DFT results

At the SevenNet-l3i5 (machine-learned potential) level, Pt2Cu3 [R-3m] (+2.4% (0001) biaxial strain) shows a mean atomic volume of 14 Å3/atom.
According to GGA-PBEsol, indium monoantimonide-IV [Cmcm] (ε_[100] = +1.2%, uniaxial) has a N(E) within ~0.4 eV of EF of 0.385 states/eV per atom, a strain energy of 1.518 meV/atom and a uniaxial tensile stress (negative in compression) of 1.576 GPa.